First-principles data

orthorhombic GaAu$_4$Hf (Cmmm), (100) surface plane, 9.8 Å thick layer by r²SCAN => density of states within about 0.2 eV of the Fermi level 0.415 states/eV per atom